{"compound": "PbY4Si3O13", "space_group": "P63", "system": "(0001) surface", "method": "r²SCAN", "surface energy [J/m2]": 1.1}
{"compound": "cubic FeS₂", "method": "time-dependent r2SCAN", "main peak of electron energy loss by TDDFT [eV]": 25.4}
{"compound": "Al3 Fe5(211) surface", "space_group": "Im3̄m", "method": "r²SCAN", "remark": "perhaps lowered by a distortion", "surface energy [J/m2]": 2.0}
{"compound": "Bi2 S2 Se1", "space_group": "R3m", "method": "r2SCAN+rVV10", "volume [Å³/atom]": 27}
{"compound": "calcite-type InBO3", "space_group": "R-3c", "method": "r2SCAN+rVV10", "formation energy [eV/atom]": -2.3}
{"compound": "Ba1 Nb1 O6 V1(110) surface", "space_group": "Pmc2₁", "method": "r2SCAN+rVV10", "ionization energy [eV]": 6.9}
{"compound": "Co1 O4 Rh2", "space_group": "P2₁/m", "method": "r2SCAN+U", "calculated band gap [eV]": 0.9}
{"compound": "Ag1 Ga1 Hg2 Se4", "space_group": "I4̄2m", "method": "HSE06+D3", "calculated least direct gap [eV]": 0.65, "calculated band gap with spin-orbit coupling [eV]": 0.56, "density [g/cm³]": 7.14, "energy above competing phases [meV/atom]": 3}